non-crystalline SiO$_2$ with 4.1 surface OH groups per square nanometer, MoCl5 adsorbed on a full inhibitor layer of (dimethylamino)dimethyl(3,3,3-trifluoropropyl)silane (bound by SiMe2(C2H4CF3)(NMe2) + H* → SiC5H10F3* + C2H7N; 2.1 per nm²), less one molecule per cell,, simulation cell cross-section 1.45 nm² by transition-state theory on rev-vdW-DF2//r²SCAN+rVV10 (remark: not checked against measurements; one patch of a glass that a learned potential made; the slab has a lower form; with estimated vibrations) => activation energy for molecular desorption from the Arrhenius equation at 400 °C 0.71 eV, log10[k$_{des}$,mol (s⁻¹)] at 250 °C 11.0, log10[k$_{des}$,mol (s⁻¹)] at 400 °C 12.5
Cu(111) (clean surface), reaction [C4H11O3Si]* + Ru(tmm)(CO)3 → [C4H11O3Si]Ru(tmm)(CO)2* + CO (Ru(tmm)(CO)3 = tricarbonyl(trimethylenemethane)ruthenium) at a full inhibitor layer of butyltrihydroxysilane (bound by Si(nBu)(OH)3 → SiC4H11O3* + ½ H2; 5.4 per nm²), simulation cell cross-section 1.48 nm² by optB88-vdW//r²SCAN+rVV10 (remark: not checked against measurements; from a constrained structure, not a true saddle; the reference layer relaxed to a lower form) => saddle-point energy relative to the isolated reactants 5.91 eV, activation barrier from the adsorbed state 6.33 eV
clean c-TaN(100), distorted, HfCl4 adsorbed on a full inhibitor layer of pyridine (bound by pyridine → C5H4N* + ½ H2; 5.2 per nm²), less one molecule per cell,, simulation cell cross-section 1.54 nm² by optB88-vdW//r²SCAN+rVV10 (remark: not checked against measurements; its electronic state is in doubt; the ideal slab's distortion is peculiar to this cell) => adsorption energy for molecular (undissociated) adsorption, negative if favourable -1.96 eV
hydroxylated hexagonal La2O3(0001), with 10.0 OH per nm², reaction O-H* + MoCl5 → O-MoCl4* + HCl at a full inhibitor layer of aniline (bound by aniline + OH* → C6H6N* + H2O; 3.3 per nm²), less one molecule per cell,, 1.20 nm² cell by HSE06-D3(BJ)//r²SCAN+rVV10 (remark: not checked against measurements; other bonds change too; the slab has a lower form; the surface has many forms, and lower ones may exist) => overall energy change of reaction from isolated reactants to isolated products -2.36 eV